We ran r2SCAN meta-GGA on PbLaO$_{2}$Cl in Cmcm (remark: without LO-TO splitting) and found that its top zone-centre optical mode is 536 cm-1.
When GeSi$_{2}$O$_{6}$ in P2$_{1}$/c is calculated with r2SCAN meta-GGA (remark: without LO-TO splitting), the top zone-centre optical mode is 1196 cm-1.